Computed values

The reaction pyrrole → NC4H4* + H* (by N-H scission, opening one of the surface's Si-O bonds) on methyl-functionalized amorphous SiO2 (model of SiOCH) with 2.8 Si-CH3/nm² and 1.4 OH/nm² (1.45 nm² cell, gas at 10 Pa) was studied in transition-state theory on rev-vdW-DF2//r2SCAN+rVV10 (remark: this method missed its lab check on sticking probabilities; one patch of a glass that a learned potential made; the slab may have a lower form; with estimated vibrations), where its decadic logarithm of the rate coefficient in s⁻¹ for reaction out of the adsorbed state at 250 °C equals -6.6.
Within transition-state theory on optB88-vdW//r2SCAN+rVV10, the reaction N-H* + Si(nBu)(OH)3 → N-Si(nBu)(OH)2* + H2O (Si(nBu)(OH)3 = butyltrihydroxysilane) on a-Si3N4 with an areal density of 4.3 per nm² for NH2 and 4.3 per nm² for NH (1.16 nm² cell, gas at 10 Pa) (remark: r2SCAN+rVV10 missed its lab check on sticking probabilities; its edge-sharing tetrahedra may be unusually reactive; one patch of a glass that a learned potential made; the slab has a lower form; with estimated vibrations) is found to have a decadic logarithm of the rate coefficient in s⁻¹ for reaction out of the adsorbed state at 250 °C of -2.7.